First-principles data

r2SCAN+rVV10 predicts that Si(OEt)4 adsorbed on α-cristobalite SiO2(101) with 4.9 F per nm² (coverage 0.61 per nm², intact) has a deformation energy of the surface of 0.06 eV, a deformation energy of the adsorbate of 0.09 eV, an interaction energy of the deformed adsorbate and surface of -0.88 eV and a nonlocal dispersion term of the adsorption energy of -0.54 eV.

r2SCAN+rVV10 gives the reaction NH2(g) + H* → NH3(g) (abstraction by a radical) at a surface C atom on hydrogen-terminated 4H-SiC(000-1) surface (0.98 nm² cell) a change in the cell's outward dipole (at the transition state, from the surface before the step) of -0.14 e Å and a change in the cell's outward dipole (after the step, with any gaseous product gone, from the surface before the step) of -0.05 e Å.

r²SCAN gives silicon on the gallium sublattice at the Sb-core 90° Shockley partial dislocation in GaSb (space group F-43m) (Burgers vector 1/6⟨112⟩, line along ⟨110⟩, glide plane (111), core structure: glide set, with the double-period reconstruction, one defect per 17.3 Å of line) (remark: this method missed its lab check in Si; the core shifts or is rebuilt, so it depends on the defects' spacing; includes the potential of a charged line, which depends on the cell) a binding energy to the dislocation (positive if they attract, Fermi level at mid-gap, charge -1 at the core and +1 in the bulk) of 0.43 eV and a binding energy to the dislocation (positive if they attract, charge +1) of 0.04 eV.

PBE0-D3(BJ) on r2SCAN+rVV10 geometries predicts that the reaction Ga-O + CH3OH → Ga-OCH3 + H-O of one molecule with one Ga-O bond in amorphous InGaZnO4 (at one 1.91 Å bond picked for a low transition state, with the attacked Ga bonded to 5 O, and the leaving O to 2 Ga and 1 In at angles of 104° and 105° to the bond) (remark: a learned potential made the glass) has a calculated gap of the cell at Γ (before the molecule comes) of 3.34 eV, a calculated gap of the cell at Γ (with the molecule beside it, before it reacts) of 3.46 eV, a calculated gap of the cell at Γ (at the transition state) of 3.39 eV and a calculated gap of the cell at Γ (in the product) of 3.33 eV.

one-shot HSE06 on r2SCAN+rVV10 orbitals and geometries predicts that a free-standing (-111) film of 6 cation layers cut from monoclinic (P21/c) ZrO2 (bare, doped with 1 Be for Zr and 1 O vacancy per 44 Å² cell, dopants in the second cation layer) (remark: the same calculation in r2SCAN+rVV10 missed its lab check; includes a lasting rearrangement of the host; includes a move of the O vacancy to the surface) has a segregation energy from the film's middle (negative if favorable) of -0.581 eV per Be.

r²SCAN gives a Zn atom (bonded to 4 O; 4.00 Å from the defect) at an O vacancy (charge 0; the missing O was bonded to 4 In; nearest metals In at 1.4 Å, In at 2.0 Å, In at 2.4 Å, In at 2.8 Å and Zn at 3.7 Å) in amorphous InZnO_x (In/Zn = 2/1) (remark: not checked against measurements; a learned potential made the glass; with the core hole its sign may differ) an initial-state Zn 1s binding-energy shift (relative to its element's mean in the defect-free film) of -0.08 eV and an initial-state Zn 1s binding-energy shift (relative to the same atom without the defect) of 0.14 eV.

r²SCAN predicts that Re at the Cu/TaN coincidence phase boundary, (111) plane of Cu against the Ta-terminated (0001) plane of WC-type TaN (one solute atom per 0.66 nm², matched at 4:3 surface cells, rotated by 30°, TaN strained by -0.6% and -0.6%) (remark: not checked against measurements; an idealized interface, with no sites tried inside the TaN) has a segregation energy from a substitutional site in bulk Cu (negative if bound) (most stable site) of -1.37 eV.

transition-state theory on PBEsol predicts that a single Ru adatom at an A step (with a square microfacet), with Zn in every third site of its edge, of Ru(0001) (remark: the same calculation in r2SCAN+rVV10 missed its lab check on barriers; the adatom is metastable, as it's lower once it enters or rearranges the surface; the added element's arrangement is assumed; the prefactor is assumed, and may be tenfold off) has a rate per path of descending the step by exchange (25 °C) of 3200 s⁻¹, a rate per path of descending the step by exchange (100 °C) of 210000 s⁻¹, a rate per path of descending the step by exchange (250 °C) of 2.4e+07 s⁻¹ and a rate per path of descending the step by exchange (400 °C) of 3.4e+08 s⁻¹.

r2SCAN on HSE06 geometries gives F on O's site next to P on Si's site in Si2N2O (space group Cmc21) (charge +1, spin 1/2, about C1 symmetry, nucleus: P with 3 N at 1.64 to 1.65 Å, part of the defect and with the most spin) a net spin on the atom (in its Voronoi cell) of 0.527 electrons.

PBEsol on HSE06 geometries gives a F dopant on an O site adjacent to a Sc dopant on a Hf site in monoclinic HfO2 (space group P2_1/c) (charge +1, spin 1/2, on the O site with 3 Hf at a mean 2.08 Å, about C1 symmetry, nucleus: Sc with 6 O at 2.09 to 2.21 Å and 1 F at 2.19 Å, part of the defect, 2.16 Å from the atom with the most spin) a net spin on the atom (in its Voronoi cell) of -0.005 electrons.

RPA@PBEsol//r2SCAN+rVV10 gives the reaction H2S(g) → S(surface) + H2(g) on clean p(2×2)-reconstructed Ge(100) surface with asymmetric (buckled) dimers after uptake of 9.4 S atoms/nm² (1.28 nm² cell) (remark: r2SCAN+rVV10 missed its lab check on metals; a rebuilt layer, which a real surface needn't reach) a mean reaction energy (from zero up to this coverage) of -0.81 eV.

r2SCAN with HSE06 band edges gives a Sr dopant on an Y site in rhombohedral YOF (with the pure elements as reservoirs) (remark: not checked against measurements) a formation energy with Fermi level in mid gap of 2.49 eV and a most stable charge with Fermi level in mid gap of -1 e.

r2SCAN-D4/SMD//B3LYP-D4 gives the aqueous reaction TiF3-OSi(OH)3 + F⁻ (Ti–O cleavage, Ti silicate cluster model) (3 further explicit waters, etchant at 1 mol/L, a path on which the metal first binds the new group) (remark: this method missed its lab check; the vibrations don't confirm a saddle; includes the metal's uptake of water; the metal may hold too few waters; forms with a further bridge, which can be much lower, were left out) a Gibbs energy of the second transition state relative to the separated reactants (Ti-O breaks, 25 °C) of -49.0 kJ/mol.

optB88-vdW//rev-vdW-DF2 gives Ni(CH2CHCH2)2* → Ni(CH2CHCH2)(CH2CHCH)* + H* over Si-terminated NiSi2(111) in the presence of 5.2 CH2CHCH2 per nm² (1.15 nm² cell) (remark: the same calculation in rev-vdW-DF2 missed its lab check on clean surfaces' barriers; the surface itself rearranges; it may split as it lands; the layer has a lower arrangement that the search missed; the layer rearranges into a higher form than its reference, and a lower one may exist; the search may have missed a lower arrangement of the layer) an activation barrier from the adsorbed reactant of 1.88 eV.

r2SCAN on HSE06 geometries gives Rh on Zn's site in wurtzite ZnO (space group P63mc) (charge +2, spin 1/2, about Cs symmetry, nucleus: O with 1 Rh at 1.89 Å and 3 Zn at 2.06 to 2.11 Å, 1.89 Å from the atom with the most spin) a quadrupole coupling eQVzz/h of ¹⁷O of -7.62 MHz and a net spin on the atom (in its Voronoi cell) of 0.087 electrons.

BEEF-vdW on rescaled rev-vdW-DF2 geometries gives Co/Si-terminated CoSi2(110) with one Si atom 3.8 Å below the surface replaced by Zr (remark: the same calculation in rev-vdW-DF2 missed its lab check on pure metals) a substitution energy (Zr taken from solid Zr, Si returned to solid Si) of 0.45 eV.

PBEsol on HSE06 geometries predicts that Ti on Hf's site next to interstitial H in HfZrO4 (space group Pc) (polar orthorhombic phase, Hf and Zr in alternate (001) planes, charge 0, spin 1/2, about C1 symmetry, nucleus: H with 1 O at 0.97 Å, 1 Ti at 2.30 Å and 1 Zr at 2.44 Å, part of the defect, 2.3 Å from the atom with the most spin) has an isotropic ¹H hyperfine coupling a of 4.04 MHz, an axial ¹H hyperfine coupling b (A∥ = a + 2b) of 6.36 MHz and a net spin on the atom (in its Voronoi cell) of 0.013 electrons.

PBEsol on r2SCAN+rVV10 geometries gives a short-circuited ZrN(001)/Hf0.5Zr0.5O2(001)/ZrN(001) heterostructure with Hf0.5Zr0.5O2 in the polar orthorhombic phase (Pca2_1) (8 cation planes thick, ordered alloy, rock-salt ZrN strained to fit the film, abrupt single-domain model, polarization counted from cubic fluorite) (remark: the same calculation in r2SCAN+rVV10 missed its lab check; includes any change in the interface's bonding) a change in the electron barrier on polarization switching (pointing away from the electrode minus toward it) of 0.05 eV.

r2SCAN-D4//ωB97X-D3(BJ) gives the prereactive complex in the gas-phase abstraction reaction of O atoms with Ga(C2H5)3 forming Ga(CH3CH)(C2H5)2 and OH (triplet) (remark: not checked against measurements) an enthalpy at 298 K relative to the separated reactants of -189.8 kJ/mol.

r2SCAN+rVV10 gives the band of the C-C stretch of CH3 bonded to C (mixed with the rock of CH3 bonded to C; the highest in wavenumber of 3 such; 4 modes per cell) at the reacting site after the step Hf(NEtMe)4 → Hf(NEtMe)3* + NEtMe* on bare (0001) facet of β-phase Si3N4 (1.5 nm² cell) (remark: the product may have lower forms) a mean length of the stretching bonds of 1.526 Å, a Cartesian force constant between the bond's two atoms (along the bond) of 17.6 eV/Å² and a share of the named motion in the band of 28 %.

r2SCAN-D4//ωB97X-D3(BJ) predicts that the gas-phase reaction Pt(acac)2 + SiCl4 → Pt(acac)Cl + SiCl3OC(CH3)(CHC(CH3)(O)) (acac: acetylacetonate) (remark: not checked against measurements) has a transition-state enthalpy at 298 K (relative to the separated reactants, singlet path, step 2 of 2) of 76.6 kJ/mol.

r2SCAN with semicore states gives a Zn atom (bonded to 4 O at 1.92 to 2.04 Å) in amorphous InGaZnO_x (In/Ga/Zn molar ratio 3/2/1) (defect-free, quenched sample 5) (remark: such values missed their lab check; a learned potential made the glass; the sign means little, as η is near 1) a quadrupole coupling C_Q of ⁶⁷Zn of -19.8 MHz.

HISS gives a C dopant on an O site adjacent to a H interstitial in corundum (Al2O3) (net spin 1 μB at charge 0 and 0 μB at charge -1) (remark: such values missed their lab check) a vertical emission energy if radiative (electron capture at charge 0) of 3.38 eV, a vertical photoionization energy (electron release from charge -1) of 6.75 eV, a vertical emission energy if radiative (hole capture at charge -1) of 2.70 eV and a vertical photoionization energy (hole release from charge 0) of 6.07 eV.

PBEsol at r2SCAN's lattice gives a N dopant on an O site adjacent to a vacant La site in hexagonal La2O3 (space group P-3m1) (charge +1, at a 4-fold site of O, C1 symmetry, local vibrational mode: the 2nd highest of 3, an asymmetric O-N-O stretch) (remark: its lab check passed, but had no case like this) a harmonic wavenumber of 849 cm-1.

HISS gives a P dopant on a Si site in zircon (ZrSiO4) (net spin 1 μB at charge -2 and 0 μB at charge -3, in a metastable form at charge -2) (remark: it has rearranged away from the named sites; one charge is never the lowest (negative U); such values missed their lab check) a relaxation energy (charge -2, from the geometry of charge -3) of 1.58 eV, a Huang Rhys factor (charge -2, from the geometry of charge -3) of 53, an effective phonon energy (charge -2, along the -2/-3 configuration coordinate) of 26 meV, a relaxation energy (charge -3, from the geometry of charge -2) of 1.80 eV, a Huang Rhys factor (charge -3, from the geometry of charge -2) of 43 and an effective phonon energy (charge -3, along the -2/-3 configuration coordinate) of 38 meV.

transition-state theory with Eckart tunneling on r2SCAN-D4//ωB97X-D3(BJ) gives the gas-phase silylation VCl4 + SiH4 → V(SiH3)Cl3 + HCl (remark: not checked against measurements) a log10 of the rate constant in cm³ molecule⁻¹ s⁻¹ (100 °C, high-pressure limit) of -33.7, a log10 of the rate constant in cm³ molecule⁻¹ s⁻¹ (200 °C, high-pressure limit) of -29.1, a log10 of the rate constant in cm³ molecule⁻¹ s⁻¹ (300 °C, high-pressure limit) of -26.1 and a log10 of the rate constant in cm³ molecule⁻¹ s⁻¹ (400 °C, high-pressure limit) of -23.9.

PBEsol on r2SCAN geometries predicts that substitutional Na on the Ta site in amorphous Ta50Si20N30 (mean over sites) (remark: not checked against measurements; a learned potential made the glass; only 2 sites gave a value; sites were chosen for an easy hop of the host's atom) has a binding energy to a neighbouring Ta vacancy (positive if they attract) of 0.32 eV.

r2SCAN-D4/SMD//B3LYP-D4 gives Hf–O bond cleavage in Hf(OH)F2-OHf(OH)3 (a cluster model of HfO2) by HF2⁻ in aqueous solution (3 further explicit waters, etchant at 1 mol/L, a path on which the metal first binds the new group) (remark: this method missed its lab check; includes the metal's uptake of water; the metal may hold too few waters; forms with a further bridge, which can be much lower, were left out) a Gibbs energy of the reactant complex relative to the separated reactants (25 °C) of -94.0 kJ/mol, a Gibbs energy of the first transition state relative to the separated reactants (Hf-F forms and H transfer, 25 °C) of -83.6 kJ/mol, a Gibbs energy of the first intermediate relative to the separated reactants (with the bond whole and a new group other than water on the metal, 25 °C) of -158.9 kJ/mol, a Gibbs energy of the second transition state relative to the separated reactants (Hf-F forms and H transfer, 25 °C) of -124.7 kJ/mol, a Gibbs energy of the second intermediate relative to the separated reactants (with the bond whole and a new group other than water on the metal, 25 °C) of -192.7 kJ/mol and a Gibbs energy of the third transition state relative to the separated reactants (Hf-O breaks, 25 °C) of -135.9 kJ/mol.

B3LYP-D4/C-PCM predicts that the first transition state for Ti–O bond cleavage in Ti(OH)3-OTi(OH)3 (TiO2 cluster model) by HCl in water (3 further explicit waters, etchant at 1 mol/L, its parts already together, a path on which the metal first binds the new group; at this point: Ti-Cl forms) has a magnitude of the imaginary frequency of 78 cm-1.

r²SCAN gives an O atom (bonded to 1 In and 3 Zn; 3.24 Å from the defect) at an O vacancy (charge 0; the missing O was bonded to 4 Zn; nearest metals Zn at 1.6 Å, Zn at 1.8 Å, Zn at 1.9 Å, Zn at 2.6 Å and Ga at 3.5 Å) in amorphous InGaZnO_x (In/Ga/Zn molar ratio 1/3/6) (remark: such values missed their lab check; a learned potential made the glass) a quadrupole coupling C_Q of ¹⁷O of -1.00 MHz and a field-gradient asymmetry η of 0.79.

rev-vdW-DF2 gives HCOO adsorbed on Mo(110) with a precoverage of 10.7 CO nm⁻² (1.12 nm² cell) (remark: this method missed its lab check on clean surfaces) a formation energy (against H2O(g), CH4(g) and H2(g)) of 0.88 eV and a change in adsorption energy from the clean surface (positive if weaker) of 1.03 eV.

LAK on r2SCAN geometries gives an O atom (bonded to 2 In and 1 Ga; 2.51 Å from the defect) at an O vacancy holding two H (charge +2; as one H on metal and a hydroxyl; the missing O was bonded to 1 In and 2 Ga; nearest metals Ga at 1.9 Å, In at 2.2 Å, Ga at 2.5 Å, Ga at 2.8 Å and Ga at 3.6 Å) in amorphous In-Ga oxide (In:Ga = 1:2) (remark: such values missed their lab check; a learned potential made the glass) a quadrupole coupling C_Q of ¹⁷O of -3.58 MHz.